First-principles data

Crystal  Symmetry  Theory  Length of lattice vector a [Å]  Unit-cell edge length c [Å]  Mass density [g cm⁻³]  Nearest-neighbor distance averaged over all atoms [Å]  min. internuclear distance [Å]
BaMg₃  P6₃/mmc, No. 194  PBEsol  7.427  5.371  2.721  3.317  3.215
HfWO₄  I4₁md, No. 109  r2SCAN  6.832  6.095  9.952  1.994  1.940